Computed values

With DFT (r2SCAN), we obtain for defect chalcopyrite mercury gallium sulfide (100) an ionization energy of 6.6 eV.

Calculations on Ga$_{16}$AlSn$_7$O$_{39}$F (021) [Pm] with DFT (r2SCAN) yield a surface energy of 1.0 J/m2.